{"formula": "Ba2Sr2Mn2Fe2O9", "sg": "P4/mmm", "xc": "r²SCAN", "calculated energy band gap [eV]": 0.13}
{"formula": "Cs2(OH)2·H2O", "sg": "Pmm2, No. 25", "xc": "r2SCAN+rVV10", "E_form [eV/atom]": -1.35}